Calculated properties

PBEsol on r2SCAN geometries predicts that P on Ru's site in amorphous Ru72B28 (mean over sites) (remark: not checked against measurements; a learned potential made the glass; some hops end in hardly any well; only 2 sites gave a value; sites were chosen for an easy hop of the host's atom) has a barrier to hop into a neighbouring Ru vacancy of 0.88 eV.